When B2 Ca1 Ir1 O6 in R3̄ is calculated with r2SCAN meta-GGA, the sizes of spin moments (with spin-orbit coupling, Ir) is 0.11 μB.
We ran r2SCAN meta-GGA on Co1 Fe1 Te4 in P2₁/c and found that its sizes of spin moments (with spin-orbit coupling, Co) is 1.10 μB, its sizes of spin moments (with spin-orbit coupling, Fe) is 2.33 μB and its net spin moment (with spin-orbit coupling) is 2.99 μB per formula unit.
When Br4 Cl2 Cs2 Ir1 in I4/mmm is calculated with r2SCAN+rVV10, the sizes of spin moments (with spin-orbit coupling, Ir) is 0.10 μB and the net spin moment (with spin-orbit coupling) is 0.17 μB per formula unit.
When Ba1 F6 Ir1 in R3̄ is calculated with r2SCAN meta-GGA, the sizes of spin moments (with spin-orbit coupling, Ir) is 0.07 μB and the net spin moment (with spin-orbit coupling) is 0.15 μB per formula unit.
We ran r2SCAN meta-GGA on Bi2 Ir1 Mg1 O6 in P2₁/c and found that its sizes of spin moments (with spin-orbit coupling, Ir) is 0.27 μB and its net spin moment (with spin-orbit coupling) is 0.59 μB per formula unit.
When Pu1 Sb1 in P4/mmm is calculated with r2SCAN+rVV10, the sizes of spin moments (with spin-orbit coupling, Pu) is 5.15 μB and the net spin moment (with spin-orbit coupling) is 5.56 μB per formula unit.
We ran r2SCAN+rVV10 on Na2CaIrCl8 in P2/m and found that its sizes of spin moments (with spin-orbit coupling, Ir) is 0.05 μB.
When Cd1 Mg2 O6 Pu1 in R3 is calculated with r2SCAN meta-GGA, the sizes of spin moments (with spin-orbit coupling, Pu) is 0.00 μB and the net spin moment (with spin-orbit coupling) is 0.00 μB per formula unit.
We ran r2SCAN meta-GGA on double perovskite La₂CuIrO₆ in P2₁/c and found that its sizes of spin moments (with spin-orbit coupling, Ir) is 0.39 μB and its net spin moment (with spin-orbit coupling) is 1.58 μB per formula unit.
When Ag2 F8 Ir1 K1 in P2/m is calculated with r2SCAN meta-GGA, the sizes of spin moments (with spin-orbit coupling, Ir) is 0.30 μB and the net spin moment (with spin-orbit coupling) is 1.45 μB per formula unit.
We ran r2SCAN meta-GGA on Ag2 Ca1 F8 Ir1 in P2/m and found that its sizes of spin moments (with spin-orbit coupling, Ir) is 0.04 μB and its net spin moment (with spin-orbit coupling) is 0.11 μB per formula unit.
When Rb2PaIr3O12 in R-3m is calculated with r2SCAN meta-GGA, the sizes of spin moments (with spin-orbit coupling, Ir) is 0.62 μB.
When Sr2Ir(OH)8 in P21/c is calculated with r2SCAN meta-GGA, the sizes of spin moments (with spin-orbit coupling, Ir) is 0.36 μB and the net spin moment (with spin-orbit coupling) is 0.44 μB per formula unit.
We ran r2SCAN meta-GGA on Ca1 Cu3 Ir4 O12 in Im3̄ and found that its sizes of spin moments (with spin-orbit coupling, Ir) is 0.18 μB.
When Ag1 Cu1 Ir1 O4 in Imma is calculated with r2SCAN meta-GGA, the sizes of spin moments (with spin-orbit coupling, Ir) is 0.23 μB and the net spin moment (with spin-orbit coupling) is 0.03 μB per formula unit.
When alpha-Na₂IrO₃ is calculated with r2SCAN meta-GGA, the sizes of spin moments (with spin-orbit coupling, Ir) is 0.34 μB.
When Li3 Mn1 O6 Pb1 in P1 is calculated with r2SCAN meta-GGA, the sizes of spin moments (with spin-orbit coupling, Mn) is 1.83 μB.
We ran r2SCAN meta-GGA on Fe1 I1 Na1 O6 in P312 and found that its sizes of spin moments (with spin-orbit coupling, Fe) is 1.66 μB and its net spin moment (with spin-orbit coupling) is 2.00 μB per formula unit.
We ran r2SCAN+rVV10 on K2NpI2Cl4 in C2/m and found that its sizes of spin moments (with spin-orbit coupling, Np) is 2.75 μB.
When Rb4IrO6 in R-3c is calculated with r2SCAN meta-GGA, the sizes of spin moments (with spin-orbit coupling, Ir) is 0.08 μB and the net spin moment (with spin-orbit coupling) is 0.17 μB per formula unit.
We ran r2SCAN meta-GGA on LaRuSbO6 in P312 and found that its sizes of spin moments (with spin-orbit coupling, Ru) is 1.14 μB.
We ran r2SCAN+U on Ca2MgPuO6 in P21/c and found that its sizes of spin moments (with spin-orbit coupling, Pu) is 0.03 μB and its net spin moment (with spin-orbit coupling) is 0.02 μB per formula unit.
We ran r2SCAN meta-GGA on Cl4 F2 Ir1 K2 in I4/mmm and found that its sizes of spin moments (with spin-orbit coupling, Ir) is 0.37 μB.
When Ba3 O6 Pu1 in P2₁/c is calculated with r2SCAN meta-GGA, the sizes of spin moments (with spin-orbit coupling, Pu) is 0.11 μB.